Compound & Symmetry & Case & Theory & Remark & Result \\
\hline
Hg$_{5}$Se$_{2}$Te$_{3}$ & No. 160 & (11$\bar{2}$0) slab, 9.2 Å film & PBE & - & surface energy 0.08 J/m2 \\
HfSnS$_{4}$ (hafnium tin sulfide) & No. 164 & neutral antisite S on the Sn sublattice (SSn), 24-atom cell & PBEsol & - & calculated widest gap near the Fermi level 0.937 eV; calculated gap between filled and empty levels 0.937 eV \\
K$_{2}$Au$_{2}$GeSe$_{4}$ & No. 70 & (010) slab, 10.5 Å film & LDA & - & electron affinity 3.87 eV \\
SrMn$_{2}$P$_{2}$ (strontium manganese phosphide) & No. 164 & (11$\bar{2}$0) slab, 7.5 Å film & r2SCAN & doubtful & work function 3.13 eV \\
Ag1 As2 Cu1 S2 & Pmn2$_1$ & (100)-oriented surface, 5.8 Å thick film & PET-OMat-S (machine-learned potential) & - & surface energy 0.26 J/m2 \\
vanadium disulfide & No. 164 & two-dimensional crystal, 3 layers & PBE+D3(BJ) & - & mean distance to the nearest neighbour 2.332 Å; height between the outermost atoms 14.21 Å; mean spacing of the layers 5.628 Å \\
BeSiP$_{2}$ & No. 160 & (11$\bar{2}$0) slab, 10.8 Å film & PBEsol & - & mean distance to the nearest neighbour 2.149 Å; distance between the film's outermost nuclei 9.621 Å; shortest distance between two atoms 2.067 Å \\
RbMnBr3 & P63/mmc & (10-10) surface, 13.2 Å film & PBE & - & largest spin moment on one atom 4.306 μB \\
hexagonal close-packed rhodium & - & (10$\bar{1}$1) slab, 6.2 Å film & optB88-vdW & - & density of states within about 0.2 eV of the Fermi level 1.788 states/eV per atom \\
BaCoMnGe2 & Fdd2 & (010) surface, 5.3 Å film & PBE & - & surface energy 0.90 J/m2 \\
Al$_{6}$P$_{2}$NAs$_{3}$ & No. 157 & - & PBE0 & - & calculated band gap 2.27 eV \\
InGa3N4 & Pc & C substituting for N (site 4 of 4), 12.5% C & PBEsol & doubtful & net spin moment of the cell 0.436 μB; largest spin moment on one atom 0.124 μB \\
CuSnO$_{2}$ (copper tin oxide) & No. 99 & - & vdW-DF2 & doubtful & density of states within about 0.2 eV of the Fermi level 0.381 states/eV per atom \\
CsLiTeO$_{4}$ & No. 82 & - & PBE & - & lattice constant a 6.034 Å; lattice constant c 8.212 Å; density 3.682 g/cm³; mean distance to the nearest neighbour 2.047 Å; shortest distance between two atoms 1.845 Å \\
4H-germanium & No. 194 & (0001) slab, 19.7 Å film, hydrogen-capped & PET-OMAD-S (machine-learned potential) & - & surface energy relative to the bulk and H2 molecules 0.272 J/m² \\
MoRu intermetallic & No. 187 & (11$\bar{2}$0) slab, 8.2 Å film & r2SCAN & - & surface energy 2.73 J/m2 \\
NbMoS$_{2}$Se$_{2}$ & No. 187 & neutral Mo monovacancy (VMo), 24-atom cell & rev-vdW-DF2 & - & mean outward shift of the defect site's first shell of neighbours -0.023 Å; largest shift of a host atom 0.026 Å \\
titanium orthosilicate & No. 65 & neutral antisite Ti on the Si sublattice (TiSi), 24-atom cell & PBEsol & - & calculated widest gap near the Fermi level 1.355 eV; calculated gap between filled and empty levels 1.355 eV \\
HfNbSnS6 & P3m1 & neutral S vacancy (site 1 of 6), 36-atom cell & PBE+D3(BJ) & - & mean outward shift of the defect site's first shell of neighbours -0.040 Å; largest shift of a host atom 0.711 Å \\
lutetium nitride & No. 225 & - & WC & doubtful & shear modulus (Hill average) 145.6 GPa; Young's modulus (Hill average) 339.7 GPa; elastic constant C11 370.1 GPa; elastic constant C12 69.36 GPa; elastic constant C44 142.5 GPa; Poisson's ratio (Hill average) 0.166 \\
Li$_{4}$AlTaO$_{6}$ (lithium aluminum tantalum oxide) & No. 38 & (010) slab, 5.2 Å film & PBEsol & - & calculated band gap 3.15 eV \\
Nb$_{3}$CN$_{2}$ & No. 71 & - & optB88-vdW & - & density of states within about 0.2 eV of the Fermi level 0.432 states/eV per atom \\
Y$_{2}$STe$_{2}$ & No. 38 & - & r2SCAN & - & bulk modulus 51 GPa \\
Hg3S2Se & Cm & (010) surface, 6.3 Å film & HSE06 & - & electron affinity 4.30 eV \\